Computed values

Formula, Space group, Functional, Result
rhombohedral lanthanum yttrium oxide (LaYO3), R-3, DFT (PBEsol), bulk modulus 125 GPa
monoclinic Mg2RhAl4Ge2, C2/m, r2SCAN meta-GGA, lattice constant a 5.767 Å; lattice constant b 5.767 Å; lattice constant c 10.06 Å